DFT results

We ran r²SCAN on orthorhombic IrBiS (100) in Pca21 (t_film = 6.1 Å) and found that its ionisation energy is 4.60 eV.
When monoclinic Cd4S3Te (010) in Cm (t_film = 4.2 Å) is calculated with GGA-PBEsol, the ionisation energy is 5.94 eV.
When trigonal In2Ga2P3As (11-20) in P3m1 (t_film = 10.1 Å) is calculated with r2SCAN+D3(BJ), the ionisation energy is 5.33 eV.
We ran GGA-PBEsol on monoclinic FeAsSe (100) in P21/c (t_film = 10.7 Å) and found that its ionisation energy is 4.91 eV.
When a two-dimensional (2D) nanosheet of monoclinic Mo2SeTe3 in Cm (thickness of 2 layers) is calculated with DFT-LDA (remark: doubtful), the ionisation energy is 5.38 eV.
When the (101) surface of BaIn2Te4 in P4/nbm (5.4 Å film) is calculated with r2SCAN+D4, the ionisation energy is 5.33 eV.
When tetragonal YInV2O8 (100) in I-4m2 (t_film = 10.5 Å) is calculated with HISS, the ionisation energy is 9.07 eV.
When tetragonal Be2SnSiP4 (100) in I-4 (t_film = 5.2 Å) is calculated with SCAN+rVV10, the ionisation energy is 5.00 eV.
We ran HSEsol on tetragonal Li2BrI (110) in I-42d (t_film = 10.7 Å) and found that its ionisation energy is 7.37 eV.
We ran revTPSS on the (11-20) surface of Mg2SeTe in R3m (19.7 Å film) and found that its ionisation energy is 5.76 eV.
When hexagonal SrHOCl (11-20) in P63mc (t_film = 4.1 Å) is calculated with r2SCAN+D4, the ionisation energy is 6.51 eV.
We ran r2SCAN+rVV10 on cubic NaLi2Sb (110) in Fm-3m (t_film = 7.2 Å) and found that its ionisation energy is 4.03 eV.
When a sheet of TiMo4S8Se2 is calculated with HSEsol (remark: doubtful), the ionisation energy is 6.02 eV.
When orthorhombic InAlPAs (100) in Pmn21 (t_film = 6.1 Å) is calculated with r²SCAN, the ionisation energy is 5.63 eV.
When a two-dimensional (2D) nanosheet of trigonal TiHf2S6 in P-31m (layer number N = 1) is calculated with DFT-LDA, the ionisation energy is 6.36 eV.
When tetragonal CaBe2N2 (100) in I4/mcm (t_film = 11.1 Å) is calculated with DFT-LDA, the ionisation energy is 5.52 eV.